Simulation summary

## Hf3ZrN2 (C2/m)
r2SCAN results
surface energy of the most stable facet and termination in the N-rich limit: 1.77 J m⁻²
work function of the most stable termination of the lowest-energy surface in the N-rich limit: 3.93 eV

## orthorhombic MgFeIr(211) surface (#74)
r2SCAN results
work function: 4.18 eV

## orthorhombic Mg3(AsO4)2(131) surface (#64)
r2SCAN+U results
surface energy γ: 1.04 J m⁻²

## orthorhombic AgZn2F5(021) surface (#63)
r2SCAN+rVV10 results
ionization potential (IP): 6.30 eV